DFT results

crystal, space group, functional, valence spin splitting [meV], conduction spin splitting [meV]
NaAgCu2F8, I-4, r2SCAN with spin–orbit coupling, 2, 0.00